DFT results

Q: What does linear response in r²SCAN give for Sr$_2$Rh$_4$IrB$_4$ [Fmmm]?
A: The λ$_{ep}$ is 0.58.

Q: What does linear response in PBEsol give for Ba2Rh3Cd [R-3m]?
A: The λ$_{ep}$ is 0.50.

Task: estimate the linear response in PBEsol result for CaNiAsH$_2$ [P$\bar{6}$m2].
Answer: λ$_{ep}$ 0.37

Task: estimate the linear response in PBEsol result for Zr2RuCu [Fm-3m].
Answer: λ$_{ep}$ 0.72